{"compound": "a-InGaZnO4 (6.9 OH/nm²)", "system": "C atom (in C6H17N2OZr; bonded to 2 H, N and C; one of 2 alike) of the adsorbed product of the step O-Zr(NEtMe)3* + H2O → O-Zr(NEtMe)2(OH)* + HNEtMe (earlier: Zr(NEtMe)4 binds at O-H and loses NEtMe as HNEtMe), coverage 0.86 per nm²", "method": "PBEsol ΔSCF on r2SCAN+rVV10 geometries", "remark": "not checked against measurements; one small patch, and a learned potential made the glass; the surface is metastable, as it has a lower form; the product may have lower forms", "core-level C 1s binding-energy shift (relative to C bonded to 2 H, N and C in gaseous Zr(NEtMe)4) [eV]": -0.29}
{"compound": "GaAs", "system": "interstitial hydrogen atom adjacent to a vacant arsenic site (H_i–Va_As), charge +1, spin 1/2, about Cs symmetry, nucleus: H with 1 Ga at 1.60 Å, part of the defect, 2.79 Å from the atom with the most spin", "method": "DD-PBE0 on HSE06 geometries", "remark": "this charge is never the stable one", "A_iso(¹H) [MHz]": 23.1, "T(¹H) (A∥ = A_iso + 2T) [MHz]": 4.83, "N↑ − N↓ in the atom's Voronoi cell [electrons]": 0.091}
{"compound": "orthorhombic Pca2_1 HfO2 doped with Sn on 6.25% of the cation sites, with uncompensated vacancies on 1.56% of the O sites", "system": "stress-free, one quasi-random Hf30Sn2O63 cell, lowest unconstrained path found for polarization reversal in 32 formula units", "method": "HSE06 on r2SCAN+rVV10 geometries", "remark": "the saddle is unconfirmed", "theoretical bandgap energy (at the transition state) [eV]": 3.80}
{"compound": "CF3CH2OCF2⁻ + CHF2 dissociation channel of gas-phase CF3CH2OCF2CHF2⁻ (a loose complex of fragments)", "system": "parent molecule: 1,1,2,2-tetrafluoroethyl 2,2,2-trifluoroethyl ether", "method": "ωB97M-V//ωB97X-D3(BJ)", "remark": "not checked against measurements", "dissociation energy D_0 [eV]": 3.04}
{"compound": "Mo(110) + 4.8 Br/nm² (adsorbed on the bare surface)", "system": "reaction Br(g) → Br(surface), 0.84 nm² cell", "method": "RPBE//r2SCAN+rVV10", "remark": "r2SCAN+rVV10 missed its lab check", "mean ΔE_rxn from zero up to this coverage [eV]": -3.43}
{"compound": "Ta2Si", "space_group": "I4/mcm", "method": "LAK", "remark": "not checked against measurements", "AFS (sum of spin-up and spin-down) [Å⁻²]": 19.0, "average Fermi velocity [×10⁵ m/s]": 4.86, "DOS at EF [states/(eV atom)]": 0.443}
{"compound": "the gas-phase dissociative electron attachment e⁻ + TaCl4(dmae) → TaCl3(dmae) + Cl⁻", "system": "dmae: 2-dimethylaminoethoxo", "method": "PBE0-D3(BJ)//ωB97X-D3(BJ)", "remark": "not checked against measurements", "thermochemical threshold at 0 K [eV]": 0.40}
{"compound": "gaseous MnH(CO)3", "system": "name: tricarbonylhydridomanganese", "method": "CCSD(T)//ωB97X-D3(BJ)", "remark": "not checked against measurements; a ground state's spin is unsure; spin-contaminated", "vertical ionization potential [eV]": 7.48, "electron affinity at the fixed neutral geometry [eV]": 1.14, "adiabatic electron affinity Eea [eV]": 1.70}